Calculated properties

Task: estimate the r2SCAN result for the Ge_Si defect (site 4 of 6) in Si11C (space group P-4m2) (1 out of 44).
Answer: unit cell dimension a 3.724 Å, cell parameter along the c axis 15.88 Å, mean dopant–neighbour distance over the 4 closest atoms 2.357 Å and volumetric strain based on volume per atom 0.222 %

Q: What does r2SCAN give for the Mg_V defect in C15 TaV2 (space group Fd-3m) (1 out of 16)?
A: The unit cell dimension a is 7.137 Å, the mean dopant–neighbour distance over the 6 closest atoms is 2.608 Å and the volumetric strain based on volume per atom is 1.457 %.